First-principles data

* SiO₂(101) (α-cristobalite, 4.9 single silanols/nm²), band of the O-H stretch of OH bonded to Hf (the higher in wavenumber of 2 such; one mode per cell) at the reacting site before the step O-HfCl(OH)2* + H2O → O-Hf(OH)3* + HCl (earlier: HfCl4 binds at O-H and loses Cl as HCl, then H2O replaces the grafted group's Cl with OH, releasing HCl (twice)), 1.6 nm² cell: GGA-PBEsol ⟨d⟩ of the stretching bonds 0.969 Å